1. MnCo3Pd [Imm2], -3.6% biaxial strain in the (010) plane, other dimensions held: DFT (PBEsol) (remark: doubtful) net magnetization 0.48 μB/atom
2. Hf<sub>3</sub>CrSe<sub>8</sub> [P-3m1]: DFT (LDA) net magnetization 0.20 μB/atom
3. CaFeSn<sub>2</sub> [Cmcm]: DFT (r2SCAN) net magnetization 0.00 μB/atom
4. W<sub>2</sub>V<sub>2</sub>Se<sub>3</sub>Te<sub>5</sub> [P3m1]: r2SCAN+rVV10 net magnetization 0.17 μB/atom